Calculated properties

A surface Ta atom (bonded to 5 N, and to O and C of the adsorbate; 0.6 Å below the adsorbate-free surface's top heavy atom; one of 2 alike) beside intact adsorbed Mo(CO)6 on bare cubic TaN(100), distorted (coverage 0.65 per nm²) was studied in RPBE ΔSCF on r2SCAN+rVV10 geometries (remark: its lab check passed, but had no case like this; the thin slab distorts; the surface is metastable, as it has a lower form; the slab is probably too thin, so it may be 0.4 eV off; its calibration, in a metal, may not carry over), where its Ta 4f7/2 core-level binding energy relative to E_F (calibrated against one experimental peak) equals 23.98 eV.